Calculated properties

r²SCAN+rVV10 run on clean W(110), I atom (bonded to 3 W of the surface) of reacted HI (split into I (on W) and H (on W)), coverage 0.88 × 10¹⁴ cm⁻² (remark: other products may be lower) finished: distance from I to the nearest surface W atom = 2.83 Å, largest I(adsorbate)–W(surface) bond distance = 2.85 Å, vertical distance above the highest heavy atom of the adsorbate-free surface = 2.3 Å